DFT results

HSE06@PBE run on GaAlNP in Cm, monoclinic finished: theoretical Eg = 0.92 eV